Simulation summary

* Na substituted at the Ru position in non-crystalline Ru$_{80}$P$_{20}$, mean over sites: RPBE on r2SCAN geometries (remark: the same calculation in r2SCAN missed its lab check; a learned potential made the glass; only 1 site gave a value; sites were chosen for an easy hop of the host's atom) E$_a$(vacancy hop) − E$_a$(Ru self-hop), from barrier difference minus vacancy binding -1.81 eV
* Pd substituted at the Ru position in non-crystalline Ru$_{70}$Ta$_{30}$, mean over sites: PBEsol on r2SCAN geometries (remark: the same calculation in r2SCAN missed its lab check; a learned potential made the glass; sites were chosen for an easy hop of the host's atom) E$_a$(vacancy hop) − E$_a$(Ru self-hop), from barrier difference minus vacancy binding -0.40 eV
* Ga substituted at the Ru position in non-crystalline Ru$_{50}$Zr$_{50}$, mean over sites: PBEsol on r2SCAN geometries (remark: the same calculation in r2SCAN missed its lab check; a learned potential made the glass; some hops differ from the host atom's; sites were chosen for an easy hop of the host's atom) E$_a$(vacancy hop) − E$_a$(Ru self-hop), from barrier difference minus vacancy binding 0.21 eV
* Zr on Ru's site in amorphous Ru50Ti50, mean over sites: r²SCAN (remark: this method missed its lab check; a learned potential made the glass; only 1 site gave a value; sites were chosen for an easy hop of the host's atom) E$_a$(vacancy hop) − E$_a$(Ru self-hop), from barrier difference minus vacancy binding -0.44 eV